First-principles data

Ti2VAu (space group P4/mmm, tetragonal), Cd replacing Au (Cd_{Au}), 1 in 8 by HSE06 => substitution energy E_sub 1.1 eV
Y3AlInN5 (space group Imm2, orthorhombic) by SevenNet-0 (machine-learned potential) => average volume per atom 13 Å³/atom